Simulation summary

Calculations on the reaction La(OCH3)3* → La vacancy + La(OCH3)3(g) at a top La atom (originally bonded to 8 Cl) on (10-10)-oriented LaCl3 surface (1.96 nm^2 surface supercell) with HSE06-D3(BJ)//r2SCAN+rVV10 (remark: not checked against measurements; a state may be metastable) yield a desorption energy of the etch product of 5.04 eV.